r2SCAN run on Y6AuIn5 (space group Cmmm) finished: nearest-neighbour bond length d(Y–Au) = 3.16 angstrom, nearest-neighbour bond length d(Y–In) = 3.19 angstrom